Compound; Symmetry; System; Theory; Remark; Result
gaseous Nb(NMe2)2; -; name: bis(dimethylamido)niobium; ωB97M-V without VV10//ωB97X-D3(BJ); -; μ 0.09 D
amorphous InGaZnO4 (cooled at 270 K/ps); -; "Zn atom (bonded to 4 O; 3.85 Å from the defect) at interstitial H (charge -1; as H on metal; nearest metals Ga at 1.6 Å, Ga at 2.0 Å, In at 2.6 Å, Zn at 3.5 Å and Zn at 3.5 Å)"; HSE06 on r2SCAN geometries; "such values missed their lab check; a learned potential made the glass; usually not the lowest form at this charge"; zinc-67 quadrupolar coupling C_Q 19.1 MHz
the gas-phase protolysis NbBr5 + HI → NbBr4I + HBr; -; -; ωB97M-V//ωB97X-D3(BJ); this method missed its lab check on transition metals' reaction enthalpies; "enthalpy change of the reaction at 298 K 9.2 kJ mol⁻¹; Gibbs free energy change for the reaction at 100 °C and 1 bar 6.5 kJ mol⁻¹; Gibbs free energy change for the reaction at 200 °C and 1 bar 5.9 kJ mol⁻¹; Gibbs free energy change for the reaction at 300 °C and 1 bar 5.4 kJ mol⁻¹; Gibbs free energy change for the reaction at 400 °C and 1 bar 4.9 kJ mol⁻¹"
α-cristobalite SiO2(101) with 4.9 single silanols per nm²; -; "O atom (in Cl3H2HfO3Ti; bonded to H and Hf; accepting an H bond from O) of the adsorbed product of the step Hf-O-H* + TiCl4 → Hf-O-TiCl3* + HCl (earlier: HfCl4 binds at O-H and loses Cl as HCl, then H2O replaces the grafted group's Cl with OH, releasing HCl (three times)), coverage 0.61 per nm²"; HSE06 ΔSCF on r2SCAN+rVV10 geometries; "its lab check passed, but had no case like this; the product may have lower forms"; "O 1s core-level binding energy (CLBE, from the surface's pre-adsorption vacuum level, aligned to one measured peak) 538.18 eV; O 1s binding energy shift relative to the substrate peak 0.23 eV"
gas-phase dissociation PhNMe2 → C7H8N (SMILES C[N]c1ccccc1) + CH3; -; parent molecule: N,N-dimethylaniline; ωB97M-V//ωB97X-D3(BJ); not checked against measurements; energy required to break the bond at T = 0 K 2.99 eV
interstitial H near the interface of SiO2 with GaN of either polarity; -; GaN side of interface 2, 4.8 Å in, N face (000-1) against SiO2, bonds to 1 N when q = +1, to 3 Ga when q = -1; HSE06; one site in one model; "total spin magnetisation in charge state +1 0.00 Bohr magnetons; nearest-neighbour distance of the H atom (H–N), q = +1 1.005 angstrom; q_IAO(H), charge state +1 0.24 e"
polar orthorhombic (Pca21) ZrO2 with Zn on 3.12% of the cation sites and compensating vacancies on 1.56% of the O sites; -; (001) film at 0% biaxial strain, one quasi-random Zr31ZnO63 cell, single domain, axis 1 the long one and 3 along the polarization as counted from fluorite; r²SCAN; not checked against measurements; "stiffness coefficient C11 331 GPa; stiffness coefficient C22 370 GPa; stiffness coefficient C33 374 GPa; stiffness coefficient C23 124 GPa; stiffness coefficient C13 100 GPa; stiffness coefficient C12 126 GPa"
one Cr atom on a perfect hexagonal SiO2 bilayer sheet without a substrate; -; initial adsorption site, periodic layer of 84 atoms per supercell; HSE06+rVV10 on r2SCAN+rVV10 geometries; -; "absolute HOMO level on the vacuum scale, atom side -4.40 eV; bottom empty electronic level, measured from the vacuum level on the side where the atom sits -2.45 eV"
ZB GaAs; -; As vacancy defect next to a N dopant on an As site (VAs–NAs), charge 0, spin 1/2, about C1 symmetry, nucleus: Ga with 3 As at 2.49 to 2.60 Å and 1 Ga at 2.90 Å, 4.12 Å from the atom with the most spin; PBEsol on HSE06 geometries; "this charge is never the stable one; the isotropic part lacks core polarization"; "isotropic hf interaction constant a of ⁶⁹Ga 251 MHz; anisotropic part (A∥ − a_iso)/2 of the ⁶⁹Ga hyperfine interaction 5.27 MHz"
the reaction CH3N(CH3)CH2CHN(CH2)CH3* → CH3N(CH3)CH2CN(CH2)CH3* + H* on Si-terminated NiSi2(111); -; -; r2SCAN+rVV10//rev-vdW-DF2; not checked against measurements; reaction energy for separately adsorbed reactants and products -0.42 eV
4H-SiC; -; O at an interstitial site next to an As dopant on a Si site (O_i–As_Si), 4H polytype, charge 0, spin 1/2, on the quasi-cubic site of Si, about C1 symmetry, nucleus: C with 4 Si at 1.86 to 1.88 Å, 1.86 Å from the atom with the most spin; DD-PBE0 on HSE06 geometries; "this charge is never the stable one; probably depends on the cell's size; rough, as it's sensitive to the k-mesh"; "isotropic ¹³C hyperfine coupling constant 46.2 MHz; dipolar part of the ¹³C hyperfine interaction, (A∥ − A_iso)/2 0.23 MHz"
reaction Ti(cyclo[CCHCHCHCH])(N(CH3)2)3* → Ti(N(CH3)2)3* + cyclo[CCHCHCHCH]* on Si-terminated TiSi(210) (axes b < c < a); -; -; harmonic transition-state theory on optB88-vdW//rev-vdW-DF2; the same calculation in rev-vdW-DF2 missed its lab check on barriers; "log10 kf(200 °C) in s⁻¹ 1.9; log10 kf(300 °C) in s⁻¹ 3.7; log10 kf(400 °C) in s⁻¹ 4.9; log10 of the reverse rate constant in s⁻¹ at 300 °C, per site at unit coverages -0.2"
the gas-phase dissociative ionization e⁻ + GeH2(NHMe2) → GeH2 + HNMe2⁺ + 2 e⁻; -; -; CCSD(T)//ωB97X-D3(BJ); not checked against measurements; thermochemical threshold Eth(0 K) 9.51 eV
uncovered Mo(110) compared with OH/NH-terminated β-Si3N4(0001) (6.0 and 6.0 per nm² respectively); -; initial uptake of bis(tert-butylimido)bis(dimethylamido)molybdenum with no inhibitor, partial pressure of the precursor: 10 Pa; transition-state theory on r2SCAN+rVV10 (no better than guessing on published processes); "this method missed its lab check on sticking probabilities; first steps on ideal surfaces, not a film's selectivity; the slab has a lower form; this approach missed its lab check on selectivity; uptake on Mo(110) may be too high"; "log₁₀ of the uptake selectivity ratio, Mo(110) over hydroxylated Si3N4, at 150 °C 0.0; log₁₀ of the uptake selectivity ratio, Mo(110) over hydroxylated Si3N4, at 250 °C 0.3; log₁₀ of the uptake selectivity ratio, Mo(110) over hydroxylated Si3N4, at 350 °C 1.3"
the gas-phase reaction BiH3 → BiH + H2; -; -; PBE0-D3(BJ); "not checked against measurements; spin-orbit coupling is treated only roughly"; "reaction enthalpy ΔHr at T = 298 K 23.9 kJ mol⁻¹; reaction entropy ΔSr (298 K, 1 bar) 104 J/(mol K)"
wurtzite AlN; P63mc; vacancy of Al next to interstitial H, charge 0, spin 1, about Cs symmetry, nucleus: Al with 4 N at 1.87 to 1.89 Å, 1.87 Å from the atom with the most spin, mean of 2 alike, the lower in isotropic coupling's size of 2 such; HSE06; the isotropic part lacks core polarization; "smallest-magnitude principal component of A(²⁷Al) -12.5 MHz; aluminum-27 A-tensor principal value ranked second by magnitude -13.7 MHz; aluminum-27 A-tensor principal value with the largest magnitude -13.9 MHz"
amorphous HfO2 with 6.7 OH/nm²; -; "reaction [CH3S]* + HfCp(NMe2)3 → NMe2* + [CH3S]Hf(C5H5)(NMe2)2 (HfCp(NMe2)3 = (cyclopentadienyl)tris(dimethylamido)hafnium) at a full inhibitor layer of methanethiol (bound by MeSH + OH* → CH3S* + H2O; 3.3 per nm²), less one molecule per cell,, 1.19 nm² surface unit cell, gas-phase pressure of 10 Pa"; transition-state theory on r2SCAN+rVV10; "not checked against measurements; one patch of a glass that a learned potential made; with estimated vibrations"; "log10 of the prefactor of the reaction from the adsorbed state in s⁻¹ at 250 °C 10.4; log10 of the rate constant from the adsorbed state in s⁻¹ at 250 °C -1.3"
polar Pca2₁ phase of HfO2 with 3.12 cat.% Sr and compensating vacancies on 1.56% of O sites; -; +2% biaxial strain relative to the polar phase's (111) plane, lowest-energy orientation for this phase, one Hf31SrO63 SQS cell; GGA-PBEsol; not checked against measurements; energy above the polar Pca2_1 film 0.0 meV per formula unit
gas-phase reaction Al(CH3CH(CH2)CH3)2Cl → AlH(CH3CH(CH2)CH3)Cl + CH3C(CH2)CH3; -; -; ωB97M(2)//PBE0-D3(BJ); the same calculation in ωB97M-V missed its lab check on main-group barriers; ΔH‡ at 298 K for one step 115.9 kJ mol⁻¹
Si; Fd-3m; ordered alloy formed by replacing 1 out of every 16 Si atoms with Bi, neutral Si15Bi supercell, space group F-43m; GGA-PBEsol; -; mean a-axis lattice parameter in terms of the host cell 5.513 angstrom
wurtzite GaN with Sc on 25% of the cation sites; -; (0001) film at -2% biaxial strain, one quasi-random Ga36Sc12N48 cell; GGA-PBEsol; not checked against measurements; "static dielectric constant perpendicular to c at fixed strain 10.62; static dielectric constant along c at fixed strain 12.30"
conversion of adsorbed CHCHC(O)CHCC and adsorbed oxygen into adsorbed CCHC(O)CHCC and adsorbed OH on Rh(211); -; -; optB88-vdW//rev-vdW-DF2; the same calculation in rev-vdW-DF2 missed its lab check; activation energy relative to the separately adsorbed reactants 1.40 eV
cubic In2O3; -; P dopant on an In site (PIn), charge +2, on the In site with 6 O at 2.13 to 2.23 Å, atom: In with 6 O at 2.08 to 2.60 Å, 3.8 Å from the defect; r2SCAN ΔSCF; such values missed their lab check, which had only other elements; "In 3d core-level shift relative to the same site in the perfect crystal 0.98 eV; In 3d core-level binding energy shift relative to the average over In sites in the perfect crystal 0.99 eV; In 3d BE shift due to initial-state effects, relative to the same lattice site in the pristine bulk 1.00 eV; final-state term of the In 3d CLS (referenced to the equivalent site in the defect-free bulk) -0.02 eV"
gaseous AsH2(vinyl); -; name: vinylarsine; PBE0-D3(BJ)//ωB97X-D3(BJ); not checked against measurements; "vertical ionisation energy (VIE) 9.65 eV; adiabatic ionization energy (AIE) 8.70 eV"
Cl substituting for Al at the (211) twin boundary in θ-CuAl2; -; 1.36 at/nm² of solute; GGA-PBEsol; "not checked against measurements; may include another fault beside the boundary"; segregation energy at the most favourable site relative to the corresponding bulk CuAl2 site, negative if bound -0.79 eV
cubic BAs; -; W dopant on a B site (WB), net charge -1, off-centre W in the optimised geometry, akin to an interstitial with an adjacent vacancy; HSE06; "rough, as its electronic state depends on the k-points; rough, as it relaxed to another structure than r2SCAN's; that move may be an artifact of one k-point"; "W–As distance (7th nearest As among the neighbors of W and of its original site) 4.10 angstrom; W–As bond-stretching force constant (7th closest As atom among the neighbours of W and of its original site) 0.8 eV/Å²"
β-Si3N4(0001) bearing 6.0 NH2 groups and 6.0 NH groups per nm²; -; reaction N-H* + AlMe3 → N-AlMe2* + CH4 (first ligand exchange), in-plane supercell area 1.50 nm²; rev-vdW-DF2//r2SCAN+rVV10; not checked against measurements; "precursor-state adsorption energy before reaction (negative = bound) -1.30 eV; reaction energy ΔE, separated reactants → separated products -1.29 eV; E_rxn at the most stable site found (separated products vs. separated reactants) -1.57 eV; energy of the adsorbed products relative to the separated reactants, before desorption -1.40 eV; desorption energy of the gaseous product 0.11 eV"
gas-phase reaction CH3CHCHN(CH3)CH3 → CH3N(CH3)CHCHCH2 + H; -; -; PBE0-D3(BJ); not checked against measurements; "reaction enthalpy ΔrH at T = 298 K 335.8 kJ mol⁻¹; reaction entropy ΔS at T = 298 K and p = 1 bar 118 J/(mol K)"
Ir; Fm-3m; free-standing 1.77 nm thick (110) film, 13 atomic layers; PBEsol on rescaled r2SCAN geometries; -; density of states at the Fermi level 1.03 states/(eV atom)
shorted VN/PbTiO3/VN ferroelectric capacitor (tetragonal P4mm film, all layers (001)-oriented); -; 17 cation planes thick, ending in TiO2, rock-salt VN strained to fit the film, abrupt single-domain model; r2SCAN+rVV10; not checked against measurements; average out-of-plane polar displacement of cations relative to anions in the bulk 0.41 angstrom
near-interface O vacancy in HfO2/Si(001); -; in amorphous HfO2, 5.3 Å from interface 1 (HfO2 on the top Si(001) surface), site bonded to 3 Hf; HSE06; "one site in one model; one charge is only metastable; the glass itself may hold the carrier; this method missed its lab check; includes rebonding"; "energy level above the valence band of silicon for a vertical change of charge state from 0 to +1 0.57 eV; ionic relaxation energy in charge state +1 after a vertical transition from charge state 0 1.10 eV; mass-weighted distortion ΔQ (+1/0) 7.9 amu^½ Å"
In2O3 (Ia-3) with Ge on 3.12% of the In sites (9.5×10²⁰ cm⁻³); -; periodic array of neutral dopants, site beside 6 O, at the undoped r2SCAN lattice, site symmetry -3, no spin-orbit coupling; LAK on r2SCAN geometries; "the same calculation in HSE06 missed its lab check; another form is close in energy, and other methods may prefer it"; computed ΔEg on doping (host-like band edges) -0.096 eV